Calculated properties

crystal  space group  system  functional  remark  result
a-SiO₂ with 4.1 surface OH sites per nm²  -  band of the umbrella of CH3 bonded to Si (one mode per cell) at the reacting site after the step O-H* + SiMe2(NMe2)2 → O-SiMe(NMe2)2* + CH4, cell area 1.5 nm²  r²SCAN+rVV10  such values missed their lab check in r2SCAN+rVV10; one small patch, and a learned potential made the glass; the product may have lower forms  harmonic frequency 1277 cm^-1; harmonic band position after H → D exchange 1016 cm^-1
β-Si3N4(0001) with 6.0 NH2 and 6.0 NH per nm²  -  band of the symmetric N-H stretch of weakly hydrogen-bonded NH2 bonded to Si (one mode per cell) at the reacting site after the step N-H* + SiH3(NiPr2) → N-SiH3* + HNiPr2, 1.5 nm² cell  r²SCAN+rVV10  such values missed their lab check in r2SCAN+rVV10; the product may have lower forms  harmonic frequency 3500 cm^-1; harmonic band position after H → D exchange 2530 cm^-1
CH₃-functionalized Si(111) surface with one group bonded to each top-layer Si  -  band of the antisymmetric deformation of CH3 bonded to Si (18 modes per cell), cell area 1.2 nm²  r²SCAN+rVV10  -  intensity-weighted band centre (harmonic) 1443 cm^-1; harmonic band position after H → D exchange 1043 cm^-1
baddeleyite-type hafnium oxide  -  complex of the N interstitial and the N interstitial, charge +4, Ci symmetry, local vibrational mode: the highest of 5, shared by the defect's N and N  PBEsol at r²SCAN's lattice  its lab check passed, but had no case like this  harmonic vibrational frequency 1002 cm^-1
hydroxylated α-Al2O3(0001), with 15.3 bridging OH per nm²  -  band of the bend of OH bonded to two Al (the 3rd highest in wavenumber of 3 such; one mode per cell) at the reacting site before the step O-H* + SiCl4 → O-SiCl3* + HCl, 1.4 nm² cell  rev-vdW-DF2  such values missed their lab check in r2SCAN+rVV10; less sure, as it couples to atoms that were held  harmonic frequency 749 cm^-1
gaseous CHF2⁺  -  singlet, cation of: difluoromethyl radical  ωB97X-D3(BJ)  -  ω_harm (mode 1 of 6, numbered by increasing wavenumber) 672 cm^-1; ω_harm (mode 2 of 6, numbered by increasing wavenumber) 1092 cm^-1; ω_harm (mode 3 of 6, numbered by increasing wavenumber) 1318 cm^-1; ω_harm (mode 4 of 6, numbered by increasing wavenumber) 1408 cm^-1; ω_harm (mode 5 of 6, numbered by increasing wavenumber) 1664 cm^-1; ω_harm (mode 6 of 6, numbered by increasing wavenumber) 3155 cm^-1
hexagonal gallium nitride  -  complex of O at the N position and the H interstitial, charge 0, Cs symmetry, local vibrational mode: the 3rd highest of 4  HSE06 at r²SCAN's lattice  -  harmonic vibrational frequency 1123 cm^-1
bare Ru(0001) surface  -  loss peak (mostly the C-H stretch of CH3 bonded to N; the highest in wavenumber of 3 such) in the infrared difference spectrum (after less before, reacting groups only, field normal to the surface, 20 cm-1 line width) of the step NMe2* + H* → HNMe2 (earlier: HNMe2 dissociates at a bond to H), cell area 1.0 nm²  r²SCAN+rVV10  such values missed their lab check in r2SCAN+rVV10; the product may have lower forms  harmonic frequency 2982 cm^-1
MgO  Fm-3m  interstitial H next to interstitial H, charge 0, C3v symmetry, local vibrational mode: the highest of 4, mainly a stretch of H-H  HSE06 at r²SCAN's lattice  the structure may be metastable in r2SCAN; the structure changed as it relaxed; rough, as the stretch pulls hard on its neighbours  ω_harm (78-site cell, 1 k-point) 3439 cm^-1
4H-silicon carbide  -  complex of B at the Si position and a native C interstitial, 4H polytype, charge -1, Cs symmetry, local vibrational mode: the highest of 3, shared by the defect's B and C  RPBE at r²SCAN's lattice  -  harmonic vibrational frequency 1283 cm^-1
m-zirconia  -  complex of Hf at the Zr position and the H interstitial, charge +1, C1 symmetry, local vibrational mode: the 2nd highest of 2, a bend or wag of H across its bond to O  r²SCAN  -  harmonic vibrational frequency 937 cm^-1; harmonic vibrational frequency with ¹⁸O substituted for ¹⁶O at an O site 0.98 Å from the defect H atom 934 cm^-1
diamond-cubic germanium  Fd3̄m  complex of a substitutional Sb dopant and the H interstitial, at the measured lattice, charge 0, C3v symmetry, local vibrational mode: the 2nd highest of 2, a bend or wag of H across its bond to Ge, 2-fold degenerate  PBEsol  the cell may be too small  ω_harm (64-site cell, 1 k-point) 703 cm^-1